Simulation summary

## ordered Zr0.5Ti0.5Si (#26)
PET-OMat-S (machine-learned potential) results
lowest zone-centre optic mode frequency (negative when imaginary): 144.6 1/cm

## BiAl3O6 (#146)
SevenNet-0 (machine-learned potential) results
lowest zone-centre optic mode frequency (negative when imaginary): 118.2 1/cm

## Ba3Ti2SnO9 (#35)
rigid-ion Morse (force field) results
remark: doubtful
lowest zone-centre optic mode frequency (negative when imaginary): 94.23 1/cm

## ordered AlP0.2As0.6Sb0.2 (#8)
GFN1-xTB (tight binding) results
lowest zone-centre optic mode frequency (negative when imaginary): 17.11 1/cm

## GaB3N3As (Pmm2)
PBE+D3(BJ) results
lowest zone-centre optic mode frequency (negative when imaginary): -127.3 1/cm

## CuPt-ordered GaP0.5As0.5 (#160), +1.5% uniaxial strain along [0001]
GGA-PBE results
lowest zone-centre optic mode frequency (negative when imaginary): 70.96 1/cm

## AgCuNiSn (#216)
PET-OMat-S (machine-learned potential) results
lowest zone-centre optic mode frequency (negative when imaginary): 111.0 1/cm

## InGa2Al3P6 (Cm)
SevenNet-l3i5 (machine-learned potential) results
lowest zone-centre optic mode frequency (negative when imaginary): 69.58 1/cm

## InBi2Ga3N6 (P31m)
PET-OMat-S (machine-learned potential) results
lowest zone-centre optic mode frequency (negative when imaginary): 67.31 1/cm

## aktashite (Cu6Hg3As4S12), +1.5% uniaxial strain along [0001]
GGA-PBEsol results
lowest zone-centre optic mode frequency (negative when imaginary): 37.07 1/cm

## In4N3P (#215)
r²SCAN results
lowest zone-centre optic mode frequency (negative when imaginary): 97.72 1/cm

## Ta2NbN3 (R32)
GGA-PBEsol results
lowest zone-centre optic mode frequency (negative when imaginary): 220.8 1/cm

## LaRh2InSn (#107)
MACE-MPA-0 (machine-learned potential) results
lowest zone-centre optic mode frequency (negative when imaginary): 52.43 1/cm

## ordered Mg0.25Cd0.25Zn0.5O (#38), +2.4% biaxial strain in the (001) plane, other dimensions held
GGA-PBE results
lowest zone-centre optic mode frequency (negative when imaginary): 63.14 1/cm

## YSc4N5 (#71)
PET-OMat-S (machine-learned potential) results
lowest zone-centre optic mode frequency (negative when imaginary): 147.3 1/cm

## rock-salt ZnO (Fm-3m), +2% uniaxial strain along [110]
GGA-PBEsol results
lowest zone-centre optic mode frequency (negative when imaginary): 202.0 1/cm

## Pb2TiSiO6 (#225)
GGA-PBEsol results
lowest zone-centre optic mode frequency (negative when imaginary): 83.87 1/cm
average high-frequency dielectric constant: 7.372
orientationally averaged refractive index in the long-wavelength limit: 2.715
Δn (n_e − n_o): 0.000

## PbCdSSe (R3m), at 2 GPa
PET-OMat-S (machine-learned potential) results
lowest zone-centre optic mode frequency (negative when imaginary): 63.54 1/cm

## titanium (Ti) (#191)
MEAM (force field) results
lowest zone-centre optic mode frequency (negative when imaginary): 65.38 1/cm

## epsilon-iron monosilicide (#198), -3% uniaxial strain along [001]
GGA-PBEsol results
lowest zone-centre optic mode frequency (negative when imaginary): 212.6 1/cm

## ordered InAs0.6Sb0.4 (#119)
GGA-PBEsol results
lowest zone-centre optic mode frequency (negative when imaginary): 30.29 1/cm

## BaBiO2Cl (#63)
PET-OMat-S (machine-learned potential) results
lowest zone-centre optic mode frequency (negative when imaginary): 67.23 1/cm

## ordered BaHf0.5Zr0.5O3 (#123), at 1.5 GPa
GGA-PBEsol results
lowest zone-centre optic mode frequency (negative when imaginary): 82.61 1/cm
average high-frequency dielectric constant: 4.831
orientationally averaged refractive index in the long-wavelength limit: 2.198
Δn (n_e − n_o): -0.001

## ScAlO3 (R3c), at 6 GPa
rigid-ion Morse (force field) results
lowest zone-centre optic mode frequency (negative when imaginary): 242.0 1/cm

## TaSbV2O10 (Pm)
CHGNet 0.3.0 (machine-learned potential) results
lowest zone-centre optic mode frequency (negative when imaginary): -110.9 1/cm

## SnZnSe2 (#166)
GGA-PBEsol results
lowest zone-centre optic mode frequency (negative when imaginary): 22.20 1/cm

## Sr2ZrSnO6 (I4/m)
MACE-MPA-0 (machine-learned potential) results
lowest zone-centre optic mode frequency (negative when imaginary): -80.51 1/cm

## ScBa2NbO6 (P4/mmm), on the lattice of ScPb2NbO6
GGA-PBEsol results
lowest zone-centre optic mode frequency (negative when imaginary): -125.0 1/cm

## BaMgGe (F-43m)
GGA-PBEsol results
lowest zone-centre optic mode frequency (negative when imaginary): 148.0 1/cm

## TiAs (Fm-3m), -4.5% biaxial strain in the (001) plane
PET-OMat-S (machine-learned potential) results
lowest zone-centre optic mode frequency (negative when imaginary): 219.1 1/cm

## WSeTe (#187), +1.5% biaxial strain in the (0001) plane
LDA results
lowest zone-centre optic mode frequency (negative when imaginary): 24.79 1/cm

## Fe5Co6Pt2Cu (#99)
PET-OMat-S (machine-learned potential) results
lowest zone-centre optic mode frequency (negative when imaginary): 47.28 1/cm